Crystal & Symmetry & System & Theory & Remark & Magnetization M [μB/atom] \\
\hline
orthorhombic Mn₃P(001) & Cmcm & 3.4 Å film & r2SCAN+rVV10 & not the ground state & 2.95 \\
FeCu2Al4 & R-3m & (0001) surface, 6.6 Å film & WC & - & 0.07 \\
tetragonal Mg₂TiAu₃(101) & P4/mmm & 6.0 Å film & PBEsol & - & 0.16 \\
monoclinic MnZnF₄(010) & P2₁/c & 7.2 Å film & SOGGA & not the ground state & 0.83 \\
monoclinic CrSeI & P2₁/m & 2D sheet, 1 layer & rVV10 & - & 1.00 \\
L12 Pu₃Ga(111) & - & 7.7 Å film & r2SCAN & not the ground state & 4.38 \\
Fe₁₀Si & - & (100)-cut slab, about 10 Å thick & HSE06 & - & 2.58 \\
cubic TiCrIrZn(110) & F4̄3m & 8.5 Å film & r2SCAN & doubtful & 0.77 \\
double perovskite Ca₂ScOsO₆ & - & - & HSE06 & not the ground state & 0.30 \\
Na3CrSiCO7 & P21/m & - & PBEsol & - & 0.23 \\
tetragonal HfZrCoSi₂ & I4̄m2 & - & MS0 & - & 0.31 \\
Mg2MnGaN4 & Pmn21 & - & SCAN & - & 0.25 \\
cubic ErPd₂In & Fm3̄m & - & PBEsol & - & 0.66 \\
Cu2Co2Cl6IBr & P1 & - & HSE06 & - & 0.67 \\
tetragonal GdNbO₄ & I4₁/amd & - & BEEF-vdW & - & 1.17 \\
orthorhombic Ca₂CoO₃ & Immm & - & BEEF-vdW & - & 0.17 \\
cubic HfCrRuAl(110) & F4̄3m & 6.6 Å film & HSE06 & - & 0.69 \\
orthorhombic CoSi(100) & Pnma & 10.6 Å film & HSE06 & - & 0.51 \\
SmVO₄ & - & (101)-cut slab, about 9 Å thick & HISS & - & 0.83 \\
rhombohedral Co₂PdNi₂(101̄1) & R3̄m & 6.6 Å film & PBEsol & - & 1.05 \\
ScFeC2 & P4/nmm & (100) surface, 9.9 Å film & r2SCAN+rVV10 & - & 0.49 \\
hexagonal Ru₄Rh₃Ni(112̄0) & P6̄m2 & 4.0 Å film & HSE06 & - & 0.80 \\
triclinic Cd₂CuP₂O₈ & P1̄ & - & HISS & - & 0.08 \\
tetragonal PrCu₂Sn₂ & P4/nmm & - & SOGGA & - & 0.44 \\
hexagonal Ti₂CoGa₃ & P6₃/mmc & - & LDA & - & 0.24 \\
rhombohedral Co₃Zn(112̄0) & R3̄m & 7.5 Å film & HISS & doubtful: the cells may be in different spin or electronic states, so their differences needn't come from the stated change & 1.37 \\
YCo2P2 & P4/nmm & - & PBEsol & - & 0.07 \\
hexagonal Mn₂ZnC(101̄0) & P6₃/mmc & 12.2 Å film & PBEsol & - & 0.94 \\
tetragonal V₂Mn₃Al(101) & P4/mmm & 8.2 Å film & PBEsol & doubtful & 0.53 \\
cubic BaCaRuAlO₆ & F4̄3m & - & HSE06 & not the ground state & 0.30 \\
monoclinic Fe₅Rh(100) & C2/m & 4.3 Å film & r2SCAN & - & 2.72 \\
Mn₂Zn₅ & - & (001)-cut slab, about 10 Å thick ({11-23} on the underlying hexagonal axes), with Fe for the outermost Mn & PBEsol & - & 0.77 \\